Q: What does r²SCAN+D3(BJ)-ATM give for CsIrS2 [R3m]?
A: The hole mass (harmonic mean over directions) is 0.933 m_e.

Q: What does EV93 give for TaCoSi [#216] (remark: doubtful)?
A: The hole mass (harmonic mean over directions) is 1.223 m_e.

Q: What does r²SCAN give for LiMgHgAs [F-43m]?
A: The hole mass (harmonic mean over directions) is 0.080 m_e.

Q: What does PBEsol give for Zr3GeO8 [#47]?
A: The hole mass (harmonic mean over directions) is 2.071 m_e, the shear modulus (Hill average) is 94.81 GPa, the Young's modulus (Hill average) is 247.1 GPa, the Poisson's ratio (Hill average) is 0.303 and the longitudinal speed of sound in a polycrystal is 7.828 km/s.

Q: What does PBEsol give for Zn3PCl3 [#6]?
A: The hole mass (harmonic mean over directions) is 0.387 m_e, the shear modulus (Hill average) is 13.82 GPa, the Young's modulus (Hill average) is 35.81 GPa, the Poisson's ratio (Hill average) is 0.295 and the longitudinal speed of sound in a polycrystal is 3.781 km/s.

Q: What does r²SCAN give for HfRuAl2 [#216] (remark: doubtful: the gap is so narrow that the bands may be inverted)?
A: The hole mass (harmonic mean over directions) is 0.457 m_e.

Q: What does r²SCAN+D3(BJ) give for Bi3GaSe6 [#160]?
A: The hole mass (harmonic mean over directions) is 0.474 m_e.

Task: estimate the PBEsol result for ordered LaSe0.5S1.5 [#44].
Answer: hole mass (harmonic mean over directions) 0.644 m_e, shear modulus (Hill average) 19.43 GPa, Young's modulus (Hill average) 51.95 GPa, highest zone-centre vibration of the computed cell 385.3 cm⁻¹, energy of mixing from LaSe2 and LaS2 in the Immm structure -17.26 meV/atom and Poisson's ratio (Hill average) 0.337

Q: What does LDA give for BeCdGeS4 [#82]?
A: The hole mass (harmonic mean over directions) is 0.427 m_e.

Task: estimate the r²SCAN+rVV10 result for Na2CdSnTe4 [I-4].
Answer: hole mass (harmonic mean over directions) 0.442 m_e

Q: What does BLYP give for RbClF [#139] (remark: doubtful)?
A: The hole mass (harmonic mean over directions) is 4.506 m_e.

Task: estimate the PBEsol+D3 result for ordered In0.25Al0.5Ga0.25Sb [#82].
Answer: hole mass (harmonic mean over directions) 0.093 m_e

Q: What does SCAN+rVV10 give for CaSnPbTe3 [#44] (remark: doubtful)?
A: The hole mass (harmonic mean over directions) is 0.154 m_e.

Task: estimate the vdW-DF3-opt2 result for Nb2S5 [#15].
Answer: hole mass (harmonic mean over directions) 0.532 m_e

Task: estimate the vdW-DF-cx result for CaSeO4 [I41/amd] (remark: doubtful).
Answer: hole mass (harmonic mean over directions) 3.386 m_e

Task: estimate the vdW-DF3-opt2 result for Cd2Be4S3Se3 [P3m1].
Answer: hole mass (harmonic mean over directions) 0.637 m_e

Task: estimate the BEEF-vdW result for SrAuSF [#129].
Answer: hole mass (harmonic mean over directions) 0.809 m_e

Task: estimate the rMGGAC result for KTl2NbSe4 [#121].
Answer: hole mass (harmonic mean over directions) 0.575 m_e

Q: What does HISS give for Ta3VPt4Al4 [#215]?
A: The hole mass (harmonic mean over directions) is 0.305 m_e and the energy of mixing from TaPtAl and VPtAl in the F-43m structure is 16.36 meV/atom.

Q: What does r²SCAN give for In4P3Sb [P-43m]?
A: The hole mass (harmonic mean over directions) is 0.091 m_e.

Q: What does PBEsol give for La3YO8 [#8]?
A: The hole mass (harmonic mean over directions) is 1.350 m_e, the shear modulus (Hill average) is 52.23 GPa, the Young's modulus (Hill average) is 135.1 GPa, the highest zone-centre vibration of the computed cell is 858.7 cm⁻¹, the energy of mixing from LaO2 and YO2 in the Amm2 structure is -0.468 meV/atom and the Poisson's ratio (Hill average) is 0.293.

Task: estimate the BEEF-vdW result for Ca2CdTe2S [Immm].
Answer: hole mass (harmonic mean over directions) 0.509 m_e, shear modulus (Hill average) 22.30 GPa, Young's modulus (Hill average) 56.43 GPa, Poisson's ratio (Hill average) 0.265 and longitudinal speed of sound in a polycrystal 3.937 km/s

Task: estimate the LDA result for ordered AgCa0.5Sr0.5Cl3 [#146] (remark: doubtful).
Answer: hole mass (harmonic mean over directions) 1.139 m_e

Task: estimate the r²SCAN result for dilithium oxide [#225] (+1.5% [111] uniaxial strain) (remark: doubtful).
Answer: hole mass (harmonic mean over directions) 1.433 m_e